First-principles data

With HSE06, we obtain for a threefold-coordinated As with a dangling bond, bonded to one As, one Ga and one In, near the interface of Al2O3 on the As-terminated In0.5Ga0.5As(001) surface (1.3 Å into the In0.5Ga0.5As from interface 1, the upper As-terminated (001) face of In0.5Ga0.5As against Al2O3, total charge 0, reaction: As-H + HCl → As-Cl + H2) (remark: one path at one site in one model; not checked against measurements) a ΔE_rxn (separated reactants → separated products) of 0.21 eV.
With HISS, we obtain for Si DB with Si_2O backbonding near the Al2O3/Si(001) interface (0.6 Å into the Si from interface 1, the upper (001) face of Si against Al2O3, total charge 0, reaction: Si• + H2 → Si-H + H) (remark: one path at one site in one model; may include a change elsewhere in the stack; the same calculation in HSE06 missed its lab check) a ΔE_rxn (separated reactants → separated products) of 1.00 eV.
With r2SCAN, we obtain for an unsaturated bond on a Ge atom bonded to three other Ge atoms, close to the interface of GeO2 on Ge(001), model 2 (2.3 Å into the Ge from interface 1, total charge 0, reaction: Ge• + H2 → Ge-H + H) (remark: one path at one site in one model; not checked against measurements) a ΔE_rxn (separated reactants → separated products) of 1.52 eV.